DFT results

tetragonal SrTiO₃(001) with SrO termination, initially bare, after uptake of 0.8 HCl/nm², 1.21 nm² cell by r2SCAN+rVV10 → number of broken back bonds in the cell 0